DFT results

HSE06 run on Ga4SnSb2Te (I-42m), Se substituting for Te, 1 in 4 finished: substitutional energy = -0.2 eV